amorphous In-Ga-Zn-O (In:Ga:Zn = 1:3:2), O atom (bonded to 1 Ga and 2 Zn; 3.77 Å from the defect) at an O vacancy holding two H (charge +2; as one H on metal and a hydroxyl; the missing O was bonded to 2 Ga and 1 Zn; nearest metals Ga at 1.9 Å, Ga at 2.0 Å, Zn at 2.9 Å, Ga at 3.3 Å and Ga at 3.3 Å) by LAK on r2SCAN geometries (remark: such values missed their lab check; a learned potential made the glass) -> ¹⁷O quadrupole coupling C_Q (eQV_zz/h) 4.66 MHz